{"formula": "tetragonal (P42/nmc) Hf0.5Zr0.5O2 with Ti on 3.12% of the cation sites", "case": "stress-free, one quasi-random Zr16Hf15TiO64 cell", "xc": "r²SCAN+rVV10", "remark": "this method missed its lab check; functionals disagree widely", "one third of the trace of the static dielectric tensor at fixed strain": 57.9, "smallest principal static relative permittivity, strain-clamped": 18.2, "intermediate principal static κ at fixed strain": 76.5, "highest principal static k value at fixed strain": 79.1}
{"formula": "bare Cu(111) versus amorphous HfO2 with 6.7 OH per nm²", "case": "initial uptake of HfI4 after the inhibitor acetylacetone (enol) (100 Pa; a full layer wherever it stays), precursor at 10 Pa", "xc": "transition-state theory on r²SCAN+rVV10 (no better than guessing on published processes)", "remark": "this method missed its lab check on sticking probabilities; first steps on ideal surfaces, not a film's selectivity; one patch of a glass that a learned potential made; this approach missed its lab check on selectivity; uptake on Cu(111) is rough; uptake on HfO2 is rough", "log10 of the Cu(111)/HfO₂ uptake rate ratio at 150 °C": 9.5, "log10 of the Cu(111)/HfO₂ uptake rate ratio at 250 °C": 7.6, "log10 of the Cu(111)/HfO₂ uptake rate ratio at 350 °C": 6.3}
{"formula": "all-amorphous Al₂O₃-on-In₃GaZn₂O₈ stack", "case": "Al atom (bonded to 4 O at 1.69 to 1.99 Å; 3.2 Å from the defect's centre; 1.2 Å into the amorphous Al2O3 from the interface) at an O vacancy with added 2 H (charge +4; 0.3 Å into the amorphous In3GaZn2O8 from the interface) in a stack", "xc": "r²SCAN ΔSCF on HSE06 geometries", "remark": "atoms' shifts narrowly missed their lab check; one small model of the interface; includes a wider rearrangement of the stack; the passivant doesn't stay bonded at the defect; a lower structure may be missing; the frozen core made Al's shifts 12% off in test molecules", "Al 2p chemical shift relative to the same atom in the absence of the defect [eV]": 1.51}
{"formula": "Nb_Mo in freestanding 1L MoS₂ (2H phase, biaxial strain ε = +2%)", "xc": "r²SCAN+rVV10", "most stable charge state for E_F at midgap [e]": -1}
{"formula": "reaction Ru(Me-amd)2(CO)2* + O* → Ru(Me-amd)2(CO)* + CO2* on Ru(10-11)", "case": "Me-amd: N,N'-dimethylacetamidinate", "xc": "r²SCAN+rVV10//rev-vdW-DF2", "remark": "this method puts whole depositions too far uphill", "reaction energy with each species adsorbed separately [eV]": 0.27}
{"formula": "orthorhombic In₄NiCa", "sg": "Cmcm, no. 63", "case": "structure optimized with r2SCAN, axes chosen so that b > c > a", "xc": "HSE06 + Boltzmann transport with a constant mean free path", "remark": "not checked against measurements", "orbital contribution to the transverse MR ratio (3-axis avg., B·λ = 100 T·nm) [%]": 3.1, "orbital contribution to the transverse MR ratio (3-axis avg., B·λ = 1000 T·nm) [%]": 67, "orbital Δρ/ρ (B ∥ I, three-axis average, Bℓ = 100 T nm) [%]": 1.2, "orbital Δρ/ρ (B ∥ I, three-axis average, Bℓ = 1000 T nm) [%]": 17}
{"formula": "O vacancy holding two H in amorphous In-Zn oxide (In:Zn = 1:3)", "case": "E_F = E_CBM, μ referenced to ½O₂ and ½H₂", "xc": "r2SCAN", "remark": "a learned potential made the glass; not checked against measurements", "σ of the defect formation energy E^f over all sampled sites for q = +2 [eV]": 0.42, "σ of the defect formation energy E^f over all sampled sites for q = 0 [eV]": 0.29}
{"formula": "one N2 molecule on free-standing monolayer h-BN with a ten-atom hole (two fused rings) whose 8 rim atoms each carry one H", "case": "relaxed defect has out-of-plane asymmetry, one face labeled upper, at the transition state for passing through it", "xc": "r²SCAN+rVV10", "computed occupied–unoccupied gap at the Brillouin-zone centre (94-atom periodic sheet) [eV]": 3.84}
{"formula": "HBr adsorbed on the hydroxylated (0001) surface of α-Al₂O₃, with 15.3 bridging OH groups per nm²", "case": "intact molecule, surface coverage 0.73 nm^-2", "xc": "r²SCAN+rVV10", "remark": "not checked against measurements; at best metastable, as a reacted form is lower in r2SCAN+rVV10", "E_ad (negative values indicate attraction to the surface) [eV]": -0.39}
{"formula": "bare, unpassivated amorphous InGaZnO₄", "case": "C atom (bonded to H, 2 C and Co; one of 5 alike) of intact adsorbed CoCp(CO)2, adsorption density 0.86 nm⁻²", "xc": "r²SCAN ΔSCF on r²SCAN+rVV10 geometries", "remark": "its lab check passed, but had no case like this; one small patch, and a learned potential made the glass; a bond of the surface opens", "C 1s XPS binding energy referred to the vacuum level of the surface before adsorption and calibrated to a single measured peak [eV]": 290.87}
{"formula": "a-In₂O₃", "case": "O atom (bonded to 3 In; 1.64 Å from the defect) at interstitial H (charge +1; as a hydroxyl; nearest metals In at 2.5 Å, In at 2.5 Å, In at 2.7 Å, In at 2.8 Å and In at 2.9 Å)", "xc": "r2SCAN", "remark": "such values missed their lab check; a learned potential made the glass", "¹⁷O quadrupole coupling C_Q (eQV_zz/h) [MHz]": 3.72, "EFG asymmetry parameter η": 0.68}
{"formula": "t-ZrO₂:Be (P42/nmc) with 3.12% Be on the cation sublattice and 1.56% charge-compensating V_O on the O sublattice", "case": "coherent with the (111) plane of the polar phase at +2% biaxial strain, in its own most stable orientation, one SQS supercell (Zr₃₁BeO₆₃)", "xc": "HSE06 on r²SCAN+rVV10 geometries", "remark": "not checked against measurements; the tetragonal cell is distorted, and is tetragonal only on average", "computed electronic band gap (counting any defect levels) [eV]": 5.55}
{"formula": "a-Ga₂O₃", "case": "Ga atom (neighbours O at 1.85, 1.90 and 1.93 Å; H at 1.76 Å; nearest metal Ga at 2.89 Å; 1.75 Å from the defect) at an O vacancy holding one H (charge 0; as H on metal; the missing O was bonded to 3 Ga; nearest metals Ga at 1.7 Å, Ga at 1.8 Å, Ga at 2.1 Å, Ga at 3.4 Å and Ga at 3.4 Å)", "xc": "HSE06 on r²SCAN geometries", "remark": "a learned potential made the glass; this form is never the stable one in HSE06", "s-projected atomic spin population (PAW sphere) [electrons]": 0.025, "l = 1 projected spin population in the atom's PAW augmentation sphere [electrons]": 0.028, "n_d↑ − n_d↓ in the atom's PAW sphere [electrons]": 0.013}
{"formula": "an isolated pair of neutral Si and Hg atoms", "case": "lowest electronic state found", "xc": "scalar-relativistic r²SCAN", "energy gap between the two lowest electronic configurations found at 0.9 Å [eV]": 0.96, "energy gap between the two lowest electronic configurations found at 1 Å [eV]": 0.45, "energy gap between the two lowest electronic configurations found at 2.4 Å [eV]": 0.90}
{"formula": "elementary step cyclo[CCH₂CH₂CH(O)CHCH₂CH₂CH]* + O* -> cyclo[CCH(O)CH₂CH₂CCHCH₂CH₂]* + OH* on the Rh(111) surface", "xc": "rev-vdW-DF2", "C-H bond length in the transition state (breaking bond) [Å]": 1.53, "forming H-O bond distance at the TS [Å]": 1.41, "imaginary frequency of the transition state (magnitude, rigid slab) [cm-1]": 1487, "net Bader charge of the adsorbate at the transition state [e]": -1.24, "E_ZPE(TS) − E_ZPE(IS) [eV]": -0.14}
{"formula": "gaseous Co(NH2)", "case": "name: amidocobalt", "xc": "ωB97M-V without VV10//ωB97X-D3(BJ)", "remark": "not checked against measurements; spin-contaminated", "isotropic static electronic polarizability [Å³]": 8.48}
{"formula": "Al3Sc", "sg": "Pm-3m", "case": "Co on Sc's site, rich limits set by the pure elements or spontaneous vacancies, ignoring other compounds", "xc": "RPBE on r²SCAN geometries", "remark": "not checked against measurements", "dissolution energy of Co from bulk Co (Al-rich) [eV]": 0.25, "dissolution energy of Co from bulk Co (Sc-rich) [eV]": 1.99}
{"formula": "gas-phase reaction CoHF → Co + HF", "xc": "transition-state theory on ωB97M-V//PBE0-D3(BJ)", "remark": "not checked against measurements", "log10 of the HPL rate constant k∞ in s⁻¹ at 200 °C": -12.2, "log10 of the HPL rate constant k∞ in s⁻¹ at 300 °C": -7.6, "log10 of the HPL rate constant k∞ in s⁻¹ at 400 °C": -4.4}
{"formula": "aqueous-phase reaction between H₂O and SiF₂(OH)₂ forming HF and SiF(OH)₃", "case": "1 M undissociated species in pure water, implicit solvent only", "xc": "DLPNO-CCSD(T)/CBS//B3LYP-D4 plus ωB97M-V/SMD solvation", "remark": "checked against only a few measurements; the continuum hydrates HF too weakly", "Gibbs free energy change for the reaction at 25 °C [kJ mol⁻¹]": 30.2}
{"formula": "triclinic ZrHfO₄", "sg": "P-1, no. 2", "case": "substitutional H impurity at the O site (H_O), ordered alloy, 2i site coordinated by 1 Hf, 2 Zr and 1 O, mean distance 2.20 Å", "xc": "DD-RSH-CAM", "remark": "this charge state isn't settled", "minimum H–Hf interatomic distance in charge state -2 [Å]": 1.97, "off-centre displacement of the H atom at charge -2 [Å]": 1.33, "minimum H–Hf interatomic distance in charge state -3 [Å]": 1.89, "off-centre displacement of the H atom at charge -3 [Å]": 1.36}
{"formula": "IrAl", "sg": "Pm-3m", "case": "free-standing 1.12 nm thick (111) film, 13 atomic layers, both faces Al-terminated, 300 K, current along [10-1]", "xc": "PBEsol + non-self-consistent spin-orbit coupling on rescaled r²SCAN geometries", "remark": "not checked against measurements", "conductance per unit width in the ballistic limit (Fermi energy shifted by -0.2 eV) [G₀/nm]": 8.15, "conductance per unit width in the ballistic limit (Fermi energy shifted by -0.1 eV) [G₀/nm]": 7.60, "conductance per unit width in the ballistic limit (Fermi energy shifted by +0.1 eV) [G₀/nm]": 7.31, "conductance per unit width in the ballistic limit (Fermi energy shifted by +0.2 eV) [G₀/nm]": 6.50}
{"formula": "cubic TiN", "sg": "Fm-3m, no. 225", "case": "B bound to the Ti vacancy, B adjacent to 3 N", "xc": "r2SCAN", "net Bader charge of boron [e]": 2.14, "B Bader volume [Å³]": 2.3}
{"formula": "a-In–Ga–Zn–O with cation ratio In:Ga:Zn = 5:1:3", "case": "Ga atom (bonded to 4 O at 1.77 to 1.88 Å), quenched sample no. 2, free of defects", "xc": "r²SCAN with semicore states", "remark": "such values missed their lab check; a learned potential made the glass; the sign means little, as η is near 1", "nuclear quadrupole coupling constant C_Q of ⁷¹Ga [MHz]": -18.8}
{"formula": "SiGe (F-43m) with a substitutional aluminum concentration of 1.5×10²¹ cm⁻³ (6.25% of the germanium sublattice)", "case": "chemically ordered alloy, periodic neutral impurities, r2SCAN lattice of the undoped host, spin-orbit coupling neglected", "xc": "HSE06 on r²SCAN geometries", "remark": "not checked against measurements", "Fermi level depth below the valence band maximum (undoped host, rigid-band approximation, same hole concentration) [eV]": 0.446, "electronic density of states at E_F from the undoped band structure, held rigid with the same number of valence band holes [per eV per cm³]": 5.4e+21}